Computed values

We ran r2SCAN on GaSnAsO6 (P-31c, No. 163) and found that its computed minimum direct band gap is 2.06 eV and its computed band gap including spin-orbit coupling is 1.99 eV.
We ran r2SCAN on InV6Se8 (P-1, No. 2) and found that its computed minimum direct band gap is 0.25 eV.
When MgNiI4 (P2/m, No. 10) is calculated with r2SCAN+U+rVV10, the computed minimum direct band gap is 1.96 eV and the computed band gap including spin-orbit coupling is 1.69 eV.
When SrCaGe (P-62m) is calculated with HSE06, the computed minimum direct band gap is 0.21 eV, the computed band gap including spin-orbit coupling is 0.20 eV and the computed min. direct gap (incl. SOC) is 0.20 eV.